Simulation summary

## elementary step CH3CCH* + * → CH2CCH* + H* on Mo(321)
r²SCAN+rVV10//rev-vdW-DF2 results
remark: the same calculation in rev-vdW-DF2 missed its lab check
barrier height from the adsorbed reactant to the transition state: 0.49 eV
E_a,app (from the gas-phase reactant): -3.57 eV

## reaction RuCp(CO)2* → RuCp(CO)* + CO* on Ru(10-15)
r²SCAN+rVV10//rev-vdW-DF2 results
remark: the same calculation in rev-vdW-DF2 missed its lab check
barrier height from the adsorbed reactant to the transition state: 0.06 eV

## elementary step CHCHCHC* + * → CCHCHC* + H* on Rh(111)
RPBE//rev-vdW-DF2 results
barrier height from the adsorbed reactant to the transition state: 0.36 eV